Simulation summary

Crystal  Space group  Method  Result
orthorhombic Y3Ni2Sn2  #71  DFT (r2SCAN)  sizes of spin moments (with spin-orbit coupling, Ni) 0.45 μB
BiB3S6  P1  r2SCAN shifted to the HSE06 gap  calculated onset above band gap 0.30 eV; onset of direct absorption at 10 per μm 2.43 eV; direct absorption at 589 nm 1.6 per μm; efficiency of an ideal solar cell 0.5 μm thick by direct absorption 17.6 %
orthorhombic CaRuAl4  #51  DFT (r2SCAN)  mean interband ε2 from 800 to 2500 nm 18
orthorhombic V2ReSi  #40  DFT (r2SCAN)  states at Fermi level with spin-orbit coupling 0.51 per eV per atom